First-principles data

According to r²SCAN, Ti2HfZrRh12 (space group I4/mmm) has a ρ of 11.41 g/cm^3, a ⟨dNN⟩ of 2.700 Å, a length of lattice vector a of 7.764 Å, a c lattice constant of 7.726 Å and an average of the 12 shortest interatomic distances from the Ti site of 2.718 Å.

At the r²SCAN level, ScInGa2S6 (space group Imm2, no. 44) shows a ρ of 3.792 g/cm^3, a ⟨dNN⟩ of 2.402 Å, a length of lattice vector a of 3.847 Å, a unit-cell parameter b of 33.28 Å, a c lattice constant of 6.726 Å and an average distance from the S site to the atoms in its nearest-neighbour shell of 2.559 Å.

According to r²SCAN, ZrTa3Pt2Ge4 (space group P-1, no. 2) has a ρ of 12.97 g/cm^3, a ⟨dNN⟩ of 2.533 Å, a length of lattice vector a of 5.522 Å, a unit-cell parameter b of 7.651 Å and a c lattice constant of 8.713 Å.

At the r²SCAN level, AlSiSb (space group P-3m1, no. 164) shows a ρ of 3.691 g/cm^3, a ⟨dNN⟩ of 2.557 Å, a length of lattice vector a of 4.181 Å, a c lattice constant of 10.51 Å and an average of the 4 shortest interatomic distances from the Si site of 2.526 Å.

According to GGA-PBEsol, Co4PtFe (space group Pmm2, no. 25) has a ρ of 11.73 g/cm^3, a ⟨dNN⟩ of 2.427 Å, a length of lattice vector a of 2.571 Å, a unit-cell parameter b of 3.484 Å, a c lattice constant of 7.690 Å and an average of the 12 shortest interatomic distances from the Fe site of 2.569 Å.

At the GGA-PBEsol level, MoCoPt2 (space group P4/mmm, no. 123) shows a ρ of 16.33 g/cm^3, a ⟨dNN⟩ of 2.676 Å, a length of lattice vector a of 3.784 Å, a c lattice constant of 3.871 Å and an average of the 12 shortest interatomic distances from the Pt site of 2.696 Å.

At the r²SCAN+rVV10 level, stannous chloride (space group P-3m1, no. 164) shows a ρ of 3.563 g/cm^3, a ⟨dNN⟩ of 2.860 Å, a length of lattice vector a of 4.234 Å, a c lattice constant of 5.691 Å and a minimum distance from Sn to any other atom of 2.860 Å. As measured, SnCl2 (Pnma) has a density of 3.9 g/cm³ (298 K).

At the GGA-PBEsol level, Co2NiIn3 (space group P4/mmm, no. 123) shows a ρ of 9.804 g/cm^3, a ⟨dNN⟩ of 2.669 Å, a length of lattice vector a of 3.100 Å, a c lattice constant of 9.181 Å and an average of the 8 shortest interatomic distances from the In site of 2.673 Å.

According to GGA-PBEsol, PuPt2 (space group Fd-3m) has a ρ of 19.19 g/cm^3, a ⟨dNN⟩ of 2.842 Å, a length of lattice vector a of 7.600 Å and an average of the 6 shortest interatomic distances from the Pt site of 2.687 Å. In experiments on PuPt2 (Fd-3m), a = 7.631 Å (MgCu2 type).

At the r²SCAN level, α-chromium ((001) in-plane biaxial strain of -0.5%) shows a ρ of 7.754 g/cm^3, a ⟨dNN⟩ of 2.437 Å, a minimum distance from Cr to its nearest neighbors of 2.437 Å, a longest Cr–neighbour distance in the first coordination sphere of 2.437 Å and a lattice strain Δd/d0 of the (001) planes of 0.297 %. Experiment gives unstrained Cr (bcc, Im-3m) a density of 7.19 g/cm³ (293 K).

At the HSE level, Pb3S2Te (space group P-3m1, no. 164) (P3m1 chemical order, 33% hetero-pairs) shows a ρ of 7.761 g/cm^3, a ⟨dNN⟩ of 3.038 Å, a length of lattice vector a of 4.344 Å and a c lattice constant of 21.30 Å.

According to HSE, Na4ZnP2 (space group R-3m) has a ρ of 2.073 g/cm^3, a ⟨dNN⟩ of 2.610 Å, a length of lattice vector a of 4.981 Å, a c lattice constant of 24.52 Å and an average distance from the P site to the atoms in its nearest-neighbour shell of 2.208 Å.

According to r²SCAN, In4SiC4 (space group P63mc, no. 186) has a ρ of 6.324 g/cm^3, a ⟨dNN⟩ of 2.116 Å, a length of lattice vector a of 3.601 Å, a c lattice constant of 25.04 Å and an average distance from the In site to the atoms in its nearest-neighbour shell of 2.296 Å.

According to r²SCAN, cuprous oxide (space group P42/mnm, no. 136) has a ρ of 6.999 g/cm^3, a ⟨dNN⟩ of 1.925 Å, a length of lattice vector a of 4.932 Å, a c lattice constant of 2.791 Å and an average of the 3 shortest interatomic distances from the Cu site of 2.038 Å. When Cu2O (cuprite, Pn-3m) is measured, the density is 6.14 g/cm³ (298 K, specific gravity).

At the r²SCAN level, gamma′-NbCo3 (uniaxial strain ε = +1.6% along [001]) shows a ρ of 9.535 g/cm^3, a ⟨dNN⟩ of 2.534 Å, a minimum distance from Nb to its nearest neighbors of 2.534 Å, a longest Nb–neighbour distance in the first coordination sphere of 2.560 Å and a ⟨ε⊥⟩ of -0.487 %.

According to r²SCAN, Hf3NbRu3Co (space group Amm2, no. 38) has a ρ of 12.61 g/cm^3, a ⟨dNN⟩ of 2.743 Å, a length of lattice vector a of 3.192 Å, a unit-cell parameter b of 9.025 Å, a c lattice constant of 9.057 Å and an average distance from the Hf site to the atoms in its nearest-neighbour shell of 2.916 Å.

According to HSE, ordered Ba0.25Ca0.75Te (space group Cmmm, no. 65) has a ρ of 4.518 g/cm^3, a ⟨dNN⟩ of 3.225 Å, a length of lattice vector a of 9.282 Å, a unit-cell parameter b of 13.12 Å, a c lattice constant of 4.637 Å and an average of the 6 shortest interatomic distances from the Te site of 3.282 Å.

According to r²SCAN+rVV10, TiPt2Se5Te (space group Cm, no. 8) has a ρ of 7.538 g/cm^3, a ⟨dNN⟩ of 2.514 Å, a length of lattice vector a of 6.283 Å, a unit-cell parameter b of 10.98 Å, a c lattice constant of 6.452 Å and an interaxial angle β in the conventional cell of 108.1 degrees.

According to r²SCAN, ordered MgS0.5Se0.5 (space group Fmmm, no. 69) has a ρ of 3.499 g/cm^3, a ⟨dNN⟩ of 2.627 Å, a length of lattice vector a of 7.536 Å, a unit-cell parameter b of 10.66 Å and a c lattice constant of 15.09 Å.

According to HSE, sodium ferrate(V) (space group I4/mmm, no. 139) (remark: not the ground state) has a ρ of 2.951 g/cm^3, a ⟨dNN⟩ of 2.036 Å, a length of lattice vector a of 5.688 Å, a c lattice constant of 6.566 Å and an average distance from the Na site to the atoms in its nearest-neighbour shell of 2.538 Å.

At the GGA-PBEsol level, Sn2Te3 (space group R-3m, no. 166) shows a ρ of 6.680 g/cm^3, a ⟨dNN⟩ of 2.970 Å, a length of lattice vector a of 4.220 Å, a c lattice constant of 59.98 Å and an average of the 6 shortest interatomic distances from the Sn site of 3.048 Å.

According to r²SCAN, Pb4Hg3S6Se (space group R3m, no. 160) has a ρ of 6.402 g/cm^3, a ⟨dNN⟩ of 2.679 Å, a length of lattice vector a of 4.216 Å, a c lattice constant of 86.04 Å and an average of the 4 shortest interatomic distances from the Pb site of 2.898 Å.

According to GGA-PBEsol, CuAgSi4As6 (space group Cm) has a ρ of 4.782 g/cm^3, a ⟨dNN⟩ of 2.354 Å, a length of lattice vector a of 6.833 Å, a unit-cell parameter b of 11.66 Å, a c lattice constant of 6.830 Å and an interaxial angle β in the conventional cell of 110.7 degrees.

At the r²SCAN level, Mn2PtIn3 (space group P4/mmm, no. 123) shows a ρ of 9.902 g/cm^3, a ⟨dNN⟩ of 2.888 Å, a length of lattice vector a of 3.075 Å, a c lattice constant of 11.52 Å and an average of the 12 shortest interatomic distances from the Pt site of 2.931 Å.